First-principles data

r²SCAN+rVV10 gives a short-circuited WN(0001)/HfO2(001)/WN(0001) capacitor with a polar Pca2_1 film and W-terminated electrodes (8 cation planes thick, NiAs-type WN strained to fit the film, abrupt single-domain model, polarization counted from cubic fluorite, planes counted from the interface that the polarization points away from) (remark: not checked against measurements; the electrode is strained by up to 6.7%) a DOS at the Fermi level in cation layer 1 of 0.096 per eV per cation, a DOS at the Fermi level in cation layer 2 of 0.0069 per eV per cation, a DOS at the Fermi level in cation layer 3 of 0.00027 per eV per cation, a DOS at the Fermi level in cation layer 4 of 2.2e-05 per eV per cation, a DOS at the Fermi level in cation layer 5 of 3.2e-05 per eV per cation and a DOS at the Fermi level in cation layer 6 of 0.00034 per eV per cation.
r²SCAN+rVV10 gives a Pca2_1 HfO2(001) ferroelectric capacitor with Ni-terminated NiSi2(001) electrodes under short-circuit boundary conditions (8 cation planes thick, fluorite-type NiSi2 strained to fit the film, abrupt single-domain model, polarization counted from cubic fluorite, planes counted from the interface that the polarization points away from) (remark: not checked against measurements; the electrode is strained by up to 6.7%) a DOS at the Fermi level in cation layer 1 of 0.044 per eV per cation, a DOS at the Fermi level in cation layer 2 of 0.0027 per eV per cation, a DOS at the Fermi level in cation layer 3 of 0.00014 per eV per cation, a DOS at the Fermi level in cation layer 4 of 1.3e-05 per eV per cation, a DOS at the Fermi level in cation layer 5 of 2.6e-05 per eV per cation and a DOS at the Fermi level in cation layer 6 of 0.00036 per eV per cation.
r²SCAN+rVV10 gives a polar tetragonal (P4mm) KNbO3(001) slab between the (001) faces of two short-circuited silver electrodes (17 cation planes thick, ending in NbO2, fcc Ag strained to fit the film, abrupt single-domain model, polarity named as it started, planes counted from the interface that the polarization points away from) (remark: not checked against measurements; the film lost most of its polarization as it relaxed) a DOS at the Fermi level in cation layer 1 of 0.55 per eV per cation, a DOS at the Fermi level in cation layer 2 of 0.0068 per eV per cation, a DOS at the Fermi level in cation layer 3 of 0.44 per eV per cation, a DOS at the Fermi level in cation layer 4 of 0.0054 per eV per cation, a DOS at the Fermi level in cation layer 5 of 0.41 per eV per cation and a DOS at the Fermi level in cation layer 6 of 0.0061 per eV per cation.
r²SCAN+rVV10 predicts that a shorted capacitor of tetragonal (P4mm) KNbO3 (001) between Al(001) electrodes (16 cation planes thick, ending in NbO2 below and KO above, fcc Al strained to fit the film, abrupt single-domain model, polarized away from the top interface, planes counted from the interface that the polarization points away from) (remark: not checked against measurements; an electrode reconstructed) has a DOS at the Fermi level in cation layer 1 of 0.017 per eV per cation, a DOS at the Fermi level in cation layer 2 of 0.021 per eV per cation, a DOS at the Fermi level in cation layer 3 of 0.00026 per eV per cation, a DOS at the Fermi level in cation layer 4 of 0.0062 per eV per cation, a DOS at the Fermi level in cation layer 5 of 0.00021 per eV per cation and a DOS at the Fermi level in cation layer 6 of 0.020 per eV per cation.
r²SCAN+rVV10 predicts that a (001)-oriented SrNbO3/P4mm-PbTiO3/SrNbO3 heterostructure with SrO-terminated electrodes under short-circuit boundary conditions (17 cation planes thick, ending in TiO2, cubic perovskite SrNbO3 strained to fit the film, abrupt single-domain model, planes counted from the interface that the polarization points away from) (remark: not checked against measurements) has a DOS at the Fermi level in cation layer 1 of 0.028 per eV per cation, a DOS at the Fermi level in cation layer 2 of 0.0011 per eV per cation, a DOS at the Fermi level in cation layer 3 of 0.11 per eV per cation, a DOS at the Fermi level in cation layer 4 of 0.0019 per eV per cation, a DOS at the Fermi level in cation layer 5 of 0.19 per eV per cation and a DOS at the Fermi level in cation layer 6 of 0.0030 per eV per cation.
r²SCAN+rVV10 gives a shorted capacitor of polar (Pca21) Hf0.5Zr0.5O2 (001) between Pt(111) electrodes (8 cation planes thick, ordered alloy, fcc Pt strained to fit the film, abrupt single-domain model, polarization counted from cubic fluorite, polarized from bottom to top, with one O moved from the film's outermost layer into the electrode at the top interface, one per 53 Å², neutral cell, planes counted from the interface that the polarization points away from) (remark: not checked against measurements; the electrode is strained by up to 5.7%) a DOS at the Fermi level in cation layer 1 of 0.030 per eV per cation, a DOS at the Fermi level in cation layer 2 of 0.0021 per eV per cation, a DOS at the Fermi level in cation layer 3 of 0.00017 per eV per cation, a DOS at the Fermi level in cation layer 4 of 1.3e-05 per eV per cation, a DOS at the Fermi level in cation layer 5 of 2.2e-05 per eV per cation and a DOS at the Fermi level in cation layer 6 of 0.00033 per eV per cation.
r²SCAN+rVV10 predicts that a shorted capacitor of polar (Pca21) Hf0.5Zr0.5O2 (001) between V(110) electrodes (8 cation planes thick, ordered alloy, bcc V strained to fit the film, abrupt single-domain model, polarization counted from cubic fluorite, planes counted from the interface that the polarization points away from) (remark: not checked against measurements) has a DOS at the Fermi level in cation layer 1 of 0.14 per eV per cation, a DOS at the Fermi level in cation layer 2 of 0.010 per eV per cation, a DOS at the Fermi level in cation layer 3 of 0.00087 per eV per cation, a DOS at the Fermi level in cation layer 4 of 0.00014 per eV per cation, a DOS at the Fermi level in cation layer 5 of 0.00045 per eV per cation and a DOS at the Fermi level in cation layer 6 of 0.0044 per eV per cation.
r²SCAN+rVV10 predicts that a shorted capacitor of polar (Pca21) Hf0.5Zr0.5O2 (111) between Ru(0001) electrodes (6 cation planes thick, ordered alloy, hcp Ru strained to fit the film, abrupt single-domain model, polarization counted from cubic fluorite, with 1/2 H added for each outermost cation at its top interface, polarized toward the top interface, planes counted from the interface that the polarization points away from) (remark: not checked against measurements) has a DOS at the Fermi level in cation layer 1 of 0.089 per eV per cation, a DOS at the Fermi level in cation layer 2 of 0.0052 per eV per cation, a DOS at the Fermi level in cation layer 3 of 0.00026 per eV per cation, a DOS at the Fermi level in cation layer 4 of 0.00019 per eV per cation, a DOS at the Fermi level in cation layer 5 of 0.0046 per eV per cation and a DOS at the Fermi level in cation layer 6 of 0.075 per eV per cation.
r²SCAN+rVV10 gives a short-circuited Zr(0001)/wurtzite GaN(0001)/Zr(0001) capacitor (8 cation planes thick, hcp Zr strained to fit the film, single domain, planes counted from the interface that the polarization points away from) (remark: not checked against measurements; an electrode reconstructed; an interface reacted) a DOS at the Fermi level in cation layer 1 of 0.12 per eV per cation, a DOS at the Fermi level in cation layer 2 of 0.010 per eV per cation, a DOS at the Fermi level in cation layer 3 of 0.0012 per eV per cation, a DOS at the Fermi level in cation layer 4 of 0.00054 per eV per cation, a DOS at the Fermi level in cation layer 5 of 0.0014 per eV per cation and a DOS at the Fermi level in cation layer 6 of 0.0089 per eV per cation.
r²SCAN+rVV10 gives a shorted capacitor of polar (Pca21) Hf0.5Zr0.5O2 (001) between NbN(001) electrodes (8 cation planes thick, ordered alloy, rock-salt NbN strained to fit the film, abrupt single-domain model, polarization counted from cubic fluorite, planes counted from the interface that the polarization points away from) (remark: not checked against measurements; the electrode is strained by up to 6.6%; the film became distorted at an interface) a DOS at the Fermi level in cation layer 1 of 0.018 per eV per cation, a DOS at the Fermi level in cation layer 2 of 0.00070 per eV per cation, a DOS at the Fermi level in cation layer 3 of 5e-05 per eV per cation, a DOS at the Fermi level in cation layer 4 of 8.2e-06 per eV per cation, a DOS at the Fermi level in cation layer 5 of 4.2e-05 per eV per cation and a DOS at the Fermi level in cation layer 6 of 0.00048 per eV per cation.
r²SCAN+rVV10 gives a shorted capacitor of wurtzite AlN (0001) between VN(001) electrodes (8 cation planes thick, rock-salt VN strained to fit the film, abrupt single-domain model, planes counted from the interface that the polarization points away from) (remark: not checked against measurements; the electrode is strained by up to 7.3%; an electrode reconstructed) a DOS at the Fermi level in cation layer 1 of 0.017 per eV per cation, a DOS at the Fermi level in cation layer 2 of 0.0012 per eV per cation, a DOS at the Fermi level in cation layer 3 of 0.00013 per eV per cation, a DOS at the Fermi level in cation layer 4 of 1.6e-05 per eV per cation, a DOS at the Fermi level in cation layer 5 of 2.5e-05 per eV per cation and a DOS at the Fermi level in cation layer 6 of 0.00026 per eV per cation.
r²SCAN+rVV10 gives a short-circuited capacitor of tetragonal P4mm BaTiO3(001) with Ir-terminated IrAl(001) electrodes (17 cation planes thick, ending in BaO, CsCl-type IrAl strained to fit the film, abrupt single-domain model, planes counted from the interface that the polarization points away from) (remark: not checked against measurements; the electrode is strained by up to 6.2%) a DOS at the Fermi level in cation layer 1 of 0.085 per eV per cation, a DOS at the Fermi level in cation layer 2 of 0.20 per eV per cation, a DOS at the Fermi level in cation layer 3 of 0.0024 per eV per cation, a DOS at the Fermi level in cation layer 4 of 0.086 per eV per cation, a DOS at the Fermi level in cation layer 5 of 0.00062 per eV per cation and a DOS at the Fermi level in cation layer 6 of 0.011 per eV per cation.
r²SCAN+rVV10 gives a polar tetragonal (P4mm) BaTiO3(001) slab between the (001) faces of two short-circuited iridium electrodes (16 cation planes thick, ending in TiO2 below and BaO above, fcc Ir strained to fit the film, abrupt single-domain model, polarized away from the top interface, planes counted from the interface that the polarization points away from) (remark: not checked against measurements) a DOS at the Fermi level in cation layer 1 of 0.057 per eV per cation, a DOS at the Fermi level in cation layer 2 of 0.059 per eV per cation, a DOS at the Fermi level in cation layer 3 of 0.00097 per eV per cation, a DOS at the Fermi level in cation layer 4 of 0.054 per eV per cation, a DOS at the Fermi level in cation layer 5 of 0.00088 per eV per cation and a DOS at the Fermi level in cation layer 6 of 0.081 per eV per cation.
r²SCAN+rVV10 gives a short-circuited Mo(110)/Hf0.5Zr0.5O2(001)/Mo(110) capacitor with a polar Pca2_1 film (8 cation planes thick, ordered alloy, bcc Mo strained to fit the film, abrupt single-domain model, polarization counted from cubic fluorite, with 1/2 O removed and 1/2 F added for each outermost cation at its top interface, polarized away from the top interface, planes counted from the interface that the polarization points away from) (remark: not checked against measurements) a DOS at the Fermi level in cation layer 1 of 0.096 per eV per cation, a DOS at the Fermi level in cation layer 2 of 0.0061 per eV per cation, a DOS at the Fermi level in cation layer 3 of 0.00035 per eV per cation, a DOS at the Fermi level in cation layer 4 of 3.1e-05 per eV per cation, a DOS at the Fermi level in cation layer 5 of 5e-05 per eV per cation and a DOS at the Fermi level in cation layer 6 of 0.00068 per eV per cation.
r²SCAN+rVV10 predicts that a short-circuited TiN(111)/Hf0.5Zr0.5O2(001)/TiN(111) capacitor with a polar Pca2_1 film and Ti-terminated electrodes (8 cation planes thick, ordered alloy, rock-salt TiN strained to fit the film, abrupt single-domain model, polarization counted from cubic fluorite, with 1/2 N added for each outermost cation at its top interface, polarized away from the top interface, planes counted from the interface that the polarization points away from) (remark: not checked against measurements; the film became distorted at an interface) has a DOS at the Fermi level in cation layer 1 of 0.062 per eV per cation, a DOS at the Fermi level in cation layer 2 of 0.0044 per eV per cation, a DOS at the Fermi level in cation layer 3 of 0.00039 per eV per cation, a DOS at the Fermi level in cation layer 4 of 0.00013 per eV per cation, a DOS at the Fermi level in cation layer 5 of 0.00090 per eV per cation and a DOS at the Fermi level in cation layer 6 of 0.012 per eV per cation.
r²SCAN+rVV10 gives a shorted capacitor of monoclinic (P21/c) HfO2 (001) between Si-ended CoSi2(001) electrodes (8 cation planes thick, clamped to the polar phase's lattice, twofold axis a along the polar phase's long axis, fluorite-type CoSi2 strained to fit the film, abrupt single-domain model, planes counted from an interface, mean of both sides) (remark: not checked against measurements; the electrode is strained by up to 5.6%) a DOS at the Fermi level in cation layer 1 of 0.0975 per eV per cation, a DOS at the Fermi level in cation layer 2 of 0.00615 per eV per cation, a DOS at the Fermi level in cation layer 3 of 0.00040 per eV per cation and a DOS at the Fermi level in cation layer 4 of 2.7e-05 per eV per cation.
r²SCAN+rVV10 predicts that a short-circuited W(110)/Hf0.5Zr0.5O2(001)/W(110) capacitor with a polar Pca2_1 film (8 cation planes thick, ordered alloy, bcc W strained to fit the film, abrupt single-domain model, polarization counted from cubic fluorite, with Y in place of all the outermost cations and 1/2 O removed for each outermost cation at its top interface, polarized away from the top interface, planes counted from the interface that the polarization points away from) (remark: not checked against measurements) has a DOS at the Fermi level in cation layer 1 of 0.085 per eV per cation, a DOS at the Fermi level in cation layer 2 of 0.0024 per eV per cation, a DOS at the Fermi level in cation layer 3 of 0.00018 per eV per cation, a DOS at the Fermi level in cation layer 4 of 1.4e-05 per eV per cation, a DOS at the Fermi level in cation layer 5 of 4.9e-05 per eV per cation and a DOS at the Fermi level in cation layer 6 of 0.00065 per eV per cation.
r²SCAN+rVV10 gives a short-circuited capacitor of tetragonal P4mm BaTiO3(001) with Ni-terminated NiAl(001) electrodes (16 cation planes thick, ending in TiO2 below and BaO above, CsCl-type NiAl strained to fit the film, abrupt single-domain model, polarized toward the top interface, reached by spontaneous reversal from the opposite polarity, planes counted from the interface that the polarization points away from) (remark: not checked against measurements) a DOS at the Fermi level in cation layer 1 of 0.23 per eV per cation, a DOS at the Fermi level in cation layer 2 of 0.0051 per eV per cation, a DOS at the Fermi level in cation layer 3 of 0.015 per eV per cation, a DOS at the Fermi level in cation layer 4 of 0.00022 per eV per cation, a DOS at the Fermi level in cation layer 5 of 0.00086 per eV per cation and a DOS at the Fermi level in cation layer 6 of 9.4e-06 per eV per cation.
r²SCAN+rVV10 gives a polar tetragonal (P4mm) BaTiO3(001) slab between the (001) faces of two short-circuited platinum electrodes (21 cation planes thick, ending in BaO, fcc Pt strained to fit the film, abrupt single-domain model, planes counted from the interface that the polarization points away from) (remark: not checked against measurements) a DOS at the Fermi level in cation layer 1 of 0.013 per eV per cation, a DOS at the Fermi level in cation layer 2 of 0.024 per eV per cation, a DOS at the Fermi level in cation layer 3 of 0.00031 per eV per cation, a DOS at the Fermi level in cation layer 4 of 0.0017 per eV per cation, a DOS at the Fermi level in cation layer 5 of 1.2e-05 per eV per cation and a DOS at the Fermi level in cation layer 6 of 0.00012 per eV per cation.
r²SCAN+rVV10 predicts that the Al(111)/wz-Al0.67Sc0.33N(0001)/Al(111) heterostructure under short-circuit conditions (8 cation planes thick, ordered alloy with zigzag chains of the rarer cation, fcc Al strained to fit the film, abrupt single-domain model, with 1/3 F added for each outermost cation at its top interface, polarized toward the top interface, planes counted from the interface that the polarization points away from) (remark: not checked against measurements; an electrode reconstructed) has a DOS at the Fermi level in cation layer 1 of 0.031 per eV per cation, a DOS at the Fermi level in cation layer 2 of 0.0031 per eV per cation, a DOS at the Fermi level in cation layer 3 of 0.00054 per eV per cation, a DOS at the Fermi level in cation layer 4 of 0.00012 per eV per cation, a DOS at the Fermi level in cation layer 5 of 0.00013 per eV per cation and a DOS at the Fermi level in cation layer 6 of 0.00053 per eV per cation.
r²SCAN+rVV10 gives the RuAl/Al0.67Sc0.33N/RuAl stack in short circuit ((0001)-oriented wurtzite film, Al-terminated (001) electrodes) (8 cation planes thick, ordered alloy with zigzag chains of the rarer cation, CsCl-type RuAl strained to fit the film, abrupt single-domain model, planes counted from the interface that the polarization points away from) (remark: not checked against measurements; the electrode is strained by up to 5.5%) a DOS at the Fermi level in cation layer 1 of 0.017 per eV per cation, a DOS at the Fermi level in cation layer 2 of 0.0022 per eV per cation, a DOS at the Fermi level in cation layer 3 of 0.00033 per eV per cation, a DOS at the Fermi level in cation layer 4 of 0.00014 per eV per cation, a DOS at the Fermi level in cation layer 5 of 0.00058 per eV per cation and a DOS at the Fermi level in cation layer 6 of 0.0030 per eV per cation.
r²SCAN+rVV10 gives a short-circuited capacitor of tetragonal P4mm BaTiO3(001) with Co-terminated CoAl(001) electrodes (16 cation planes thick, ending in TiO2 below and BaO above, CsCl-type CoAl strained to fit the film, abrupt single-domain model, polarized away from the top interface, planes counted from the interface that the polarization points away from) (remark: not checked against measurements) a DOS at the Fermi level in cation layer 1 of 0.019 per eV per cation, a DOS at the Fermi level in cation layer 2 of 0.023 per eV per cation, a DOS at the Fermi level in cation layer 3 of 0.0010 per eV per cation, a DOS at the Fermi level in cation layer 4 of 0.0011 per eV per cation, a DOS at the Fermi level in cation layer 5 of 1.9e-05 per eV per cation and a DOS at the Fermi level in cation layer 6 of 0.00012 per eV per cation.
r²SCAN+rVV10 predicts that a shorted capacitor of tetragonal (P4mm) BaTiO3 (001) between SrO-ended SrIrO3(001) electrodes (17 cation planes thick, ending in TiO2, cubic perovskite SrIrO3 strained to fit the film, abrupt single-domain model, planes counted from the interface that the polarization points away from) (remark: not checked against measurements) has a DOS at the Fermi level in cation layer 1 of 0.012 per eV per cation, a DOS at the Fermi level in cation layer 2 of 0.0016 per eV per cation, a DOS at the Fermi level in cation layer 3 of 0.00018 per eV per cation, a DOS at the Fermi level in cation layer 4 of 1.3e-05 per eV per cation, a DOS at the Fermi level in cation layer 5 of 2.9e-06 per eV per cation and a DOS at the Fermi level in cation layer 6 of 2.4e-07 per eV per cation.
r²SCAN+rVV10 predicts that a Pca2_1 Hf0.5Zr0.5O2(111) ferroelectric capacitor with N-terminated VN(111) electrodes under short-circuit boundary conditions (6 cation planes thick, ordered alloy, rock-salt VN strained to fit the film, abrupt single-domain model, polarization counted from cubic fluorite, planes counted from the interface that the polarization points away from) (remark: not checked against measurements; the electrode is strained by up to 6.9%; an electrode reconstructed) has a DOS at the Fermi level in cation layer 1 of 0.0067 per eV per cation, a DOS at the Fermi level in cation layer 2 of 0.00032 per eV per cation, a DOS at the Fermi level in cation layer 3 of 1.9e-05 per eV per cation, a DOS at the Fermi level in cation layer 4 of 8.7e-05 per eV per cation, a DOS at the Fermi level in cation layer 5 of 0.0018 per eV per cation and a DOS at the Fermi level in cation layer 6 of 0.034 per eV per cation.